Calculated properties

Zr2TiCl6 (P63/m), temperature: 300, grain: 20 by Boltzmann equation in r2SCAN+U+rVV10 (remark: without scattering by spins) -> mean lattice thermal conductivity at 300 K by the Boltzmann equation in r2SCAN+U 11.34 W/(m K), lattice thermal conductivity in its worst direction at 300 K by the Boltzmann equation in r2SCAN+U 1.32 W/(m K), ratio of the best direction's lattice thermal conductivity to the worst's at 300 K by the Boltzmann equation in r2SCAN+U 12.38, mean lattice thermal conductivity in r2SCAN+U with dispersion forces at 300 K in grains of 20 nm 3.4 W/(m K)